sinoite (disilicon dinitride oxide), vacancy–F defect pair (V_Si–F_O); r2SCAN (remark: F_O–v_Si(-3) may not be converged; the host may rearrange around v_Si(-2); v_Si can rearrange into a lower defect); binding energy Eb for F_O⁻¹ + V_Si⁻² → (F_O–V_Si)⁻³ (positive means attraction): 5.12 eV